* rhombohedral KNa₂Au₃SbAs (space group R3m): DFT (LDA) (remark: doubtful: it includes the strain energy of another functional's geometry) E_mix (ref. KNa₂Au₃As₂ and KNa₂Au₃Sb₂, both R3̄m) 3.809 meV atom⁻¹